With PBEsol, we obtain for Sc$_4$O$_3$ (space group Cmmm) a K$_0$ of 154 GPa.
Calculations on Y$_3$MgO (space group Pm$\bar{3}$m) with r2SCAN yield a K$_0$ of 74 GPa.